Computed values

hybrid DFT (HSE06) gives Dy4MgS7 (Cm) (remark: 4f levels left out) a calculated minimum direct band gap of 2.17 eV. hybrid DFT (HSE06) gives Ag1 K1 Te2 Zn1 (I4̄m2) a calculated minimum direct band gap of 1.58 eV, a crystal density of 5.19 g/cm^3 and a ΔE vs. competing phases of 57 meV/atom. hybrid DFT (HSE06) predicts that Ba1 Mg1 O6 Sr1 Te1 (P4/nmm) has a calculated minimum direct band gap of 4.35 eV, a crystal density of 6.09 g/cm^3 and a ΔE vs. competing phases of 4 meV/atom. hybrid DFT (HSE06) gives CaSnO3 (Pnma) a calculated minimum direct band gap of 4.29 eV and a calculated Eg (with SOC) of 4.19 eV. In the lab, it shows a band gap of 4.4 eV (orthorhombic perovskite). hybrid DFT (HSE06) gives Ga1 La1 Te2 (P2₁/m) a calculated minimum direct band gap of 1.57 eV, a calculated Eg (with SOC) of 1.44 eV, a crystal density of 6.51 g/cm^3 and a ΔE vs. competing phases of 22 meV/atom. hybrid DFT (HSE06) predicts that Mg2 N4 Sr1 U1 (Fmm2) has a calculated minimum direct band gap of 2.52 eV. r2SCAN+U predicts that O6 Sc3 V1 (Ibca) has a calculated minimum direct band gap of 1.66 eV. hybrid DFT (HSE06) predicts that O4 Pb2 Ti1 (P4₂/mbc) has a calculated minimum direct band gap of 2.80 eV and a calculated Eg (with SOC) of 2.57 eV.